First-principles data

| Compound | System | Method | Remark | Average lanthanum Born charge along a [e] | Average La Born charge Z* parallel to b [e] | Average Born effective charge of La along the c axis [e] | Average oxygen Born charge along a [e] | Average O Born charge Z* parallel to b [e] | Average Born effective charge of O along the c axis [e] |
|---|---|---|---|---|---|---|---|---|---|
| rutile TiO2 supercell (16 formula units) with 1 La and 1 V substituting for Ti atoms | space group P1, lowest-energy configuration sampled, fully relaxed at zero pressure, a ≤ b in the parent rutile frame | PBEsol on r²SCAN+rVV10 geometries | not checked against measurements; the rutile cell is partly reconstructed; the rutile cell can't hold a distortion that may lower it | 4.12 | 4.19 | 5.60 | -2.86 | -2.87 | -3.52 |